DFT results

Q: What does WC give for LuWF$_6$ (space group No. 225) (using the ScWF$_6$ cell parameters)?
A: The near-Fermi-level density of states (DOS, window half-width ≈ 0.2 eV) is 1.480 states/eV per atom.

Task: estimate the HSE06 result for Hg$_2$WMoN$_4$ (space group No. 187).
Answer: near-Fermi-level density of states (DOS, window half-width ≈ 0.2 eV) 0.265 states/eV per atom

Q: What does r²SCAN give for LaLiIn (space group No. 194)?
A: The near-Fermi-level density of states (DOS, window half-width ≈ 0.2 eV) is 0.821 states/eV per atom.

Q: What does PBEsol give for Pd6AuIn2 (space group C2/m)?
A: The near-Fermi-level density of states (DOS, window half-width ≈ 0.2 eV) is 0.427 states/eV per atom.